At the hybrid DFT (HSE06) level, monoclinic Na2AcYS4 (No. 10) (at p = 3 GPa) shows a longest Y–neighbour distance in the first coordination sphere of 2.772 Å and a volume change of -6.291 %. At the MS-B86bl level, rocksalt cadmium monosulfide (No. 225) (uniaxial [111] strain of -0.5%) shows a theoretical min. direct gap of 1.990 eV. In the lab, unstrained CdS (P63mc) shows a band gap of 2.4 eV (295 K). According to DFT (PBEsol), monoclinic ordered In0.625Ga0.375N (No. 8) has a mean atomic volume of 13.8 Å^3/atom. According to DFT (PBEsol), trigonal MoCdInF6 (No. 149) has a magnetic moment per atom of 0.33 μ_B/atom. According to optB88-vdW, HSF (P212121) (remark: doubtful: it relaxed to a cell whose proportions differ from the given one's by over 8%) has a theoretical band gap of 2.07 eV. At the hybrid DFT (HSE06) level, WSe2O (P4/mmm) shows an average DOS within approximately ±0.4 eV of the Fermi level of 0.274 states/eV per atom. At the DFT-LDA level, rhombohedral Hg2Ga2Se3Te (No. 160) (constrained to the In2Ga2Se3Te lattice) shows an average DOS within approximately ±0.2 eV of the Fermi level of 0.477 states/eV per atom. At the DFT-LDA level, rhombohedral Zn5S2Se2Te (No. 160) shows a ΔE_f of -0.69 eV/atom. At the hybrid DFT (HSE06) level, InAl3AsSb3 (Cm) (at 1 GPa) shows a mean atomic volume of 28.4 Å^3/atom. At the GFN1-xTB (tight binding) level, In4AlN5 (R3m) (-4.5% uniaxial strain along [1-100]) (remark: without LO-TO splitting) shows a top zone-centre optical mode of 512 1/cm. According to DFT (r2SCAN), rhombohedral Ag8SF6 (No. 148) has a directional harmonic mean hole mass ⟨1/m_h*⟩⁻¹ of 1.229 m0. At the r²SCAN+D3(BJ) level, monoclinic BaHfN2O8 (No. 12) shows an average ε_∞ of 3.219 and a zero-frequency electronic refractive index (directional average) of 1.794. According to GW (G0W0@r²SCAN), orthorhombic sodium iodate (NaIO3) (No. 31) (remark: doubtful: the step to a band edge, which was taken from another method's bands, may not hold here) has an onset of the high-absorption region (α ≥ 10/μm) of 4.306 eV, a spectral reflectance at 589 nm of 10.37 %, a refractive index at a wavelength of 589 nm of 1.950, a refractive index at a wavelength of 193 nm of 1.989 and a 193 nm extinction coefficient of 0.935. Experimentally, NaIO3 (orthorhombic, Pnma) has a refractive index of 1.58 (at 589 nm, least principal value). According to hybrid DFT (HSE06), hexagonal Mg2ScZn6 (No. 191) has a ΔE_f of -0.17 eV/atom. According to DFT (r2SCAN), rhombohedral Hf2Mn3Ga (No. 166) ((0001) plane strained biaxially by -0.5%) has an average DOS within approximately ±0.2 eV of the Fermi level of 0.770 states/eV per atom, an E(ε) − E(0) of 0.854 meV per atom and an average in-plane normal stress (+ tensile, − compressive) of -1.962 GPa. According to HSE06+D3(BJ), 2H-TaSe2 (P63/mmc) (+1.6% uniaxial strain along [1-100]) has a theoretical band gap of 0.00 eV. When unstrained TaSe2 (2H, P63/mmc) is measured, the band gap is 0 eV (a metal, no gap). According to DFT (PBEsol), monoclinic Ga4Al3N5AsP (No. 8) has an average DOS within approximately ±0.4 eV of the Fermi level of 0.072 states/eV per atom and a ΔE_mix vs. Cm Ga4Al3N5P2 and Cm Ga4Al3N5As2 of 1.483 meV per atom. At the hybrid DFT (HSE06) level, monoclinic yttrium digermanate (Y2Ge2O7) (No. 12) ((001) plane strained biaxially by -1%) shows a unit-cell edge length a of 6.905 Å, a unit-cell edge length b of 9.067 Å, a c of 5.013 Å, a ρ_calc of 4.706 g/cm^3, a mean distance to the closest neighbouring atom of 1.832 Å and a shortest Ge–neighbor distance in the first coordination shell of 1.742 Å. According to PET-OMAD-S (machine-learned potential), cubic HfTa3CN3 (No. 221) (remark: without LO-TO splitting) has a top zone-centre optical mode of 588 1/cm. According to DFT (PBEsol), L12 AuTi3 has a min. optical phonon freq. at Γ (imag. as negative) of 149.0 1/cm. According to hybrid DFT (HSE06), tetragonal BaSrTa2O6 (No. 123) (strained +1.2% in shear between [001] and [110]) has a theoretical band gap of 0.00 eV. At the DFT-LDA level, Bi4As2S3 (P-3m1) shows a c33 of 58.53 GPa, a c44 of 41.83 GPa and a Poisson's ratio ν_H in the Hill approximation of 0.228. At the DFT (r2SCAN) level, cubic OsPdAs (No. 216) shows a ρ_calc of 12.91 g/cm^3, a mean distance to the closest neighbouring atom of 2.494 Å, a unit-cell edge length a of 5.760 Å and an average Os-site bond length (4 nearest neighbors) of 2.494 Å. According to HSE06+D3(BJ), AlInSi2S6 (Cm) (+2.4% uniaxial strain along [100]) (remark: without LO-TO splitting) has a top zone-centre optical mode of 597 1/cm. According to DFT (PBEsol), tetragonal CsRbTeF4Br2 (No. 119) has a directional harmonic mean hole mass ⟨1/m_h*⟩⁻¹ of 0.806 m0, a VRH shear modulus G of 3.51 GPa, an aggregate Young's modulus Y (VRH) of 9.66 GPa, a highest phonon frequency at q = 0 for the cell used in the calculation of 469.7 1/cm, a ΔE_mix vs. I4/mmm Rb2TeF4Br2 and I4/mmm Cs2TeF4Br2 of 2.083 meV per atom and a Poisson's ratio ν_H in the Hill approximation of 0.378. According to DFT (r2SCAN), trigonal Ba2PbS3 (No. 164) (remark: doubtful: two programs disagree under PBEsol) has a directional harmonic mean hole mass ⟨1/m_h*⟩⁻¹ of 0.558 m0. At the PET-OMAD-S (machine-learned potential) level, orthorhombic MgSiN2 (Pna21) (+1.5% biaxial strain in the (100) plane) shows an E(ε) − E(0) of 5.037 meV per atom and an average in-plane normal stress (+ tensile, − compressive) of 4.983 GPa. At the PET-OMat-S (machine-learned potential) level, trigonal BaGe2Si2 (No. 164) (remark: without LO-TO splitting) shows a top zone-centre optical mode of 275 1/cm. At the vdW-DF-cx level, Sn3PtS6Se2 (P3m1) (+2.4% uniaxial strain along [11-20], other dimensions held) (remark: doubtful: the gap is so narrow that the bands may be crossed or inverted) shows a theoretical min. direct gap of 1.159 eV. At the DFT-LDA level, rhombohedral CIN (No. 160) shows a min. optical phonon freq. at Γ (imag. as negative) of 165.1 1/cm. At the DFT (PBEsol) level, monoclinic Ag2Al5 (No. 12) (constrained to the Co2Al5 lattice) shows a resistivity ρ at 300 K of 4.6 μΩ·cm. At the HSE03 level, tetragonal MgTaAu2 (No. 123) (constrained to the MgTaIr2 lattice) shows an average DOS within approximately ±0.2 eV of the Fermi level of 0.490 states/eV per atom and a Fermi velocity averaged over the Fermi surface of 7.181 10⁵ m/s.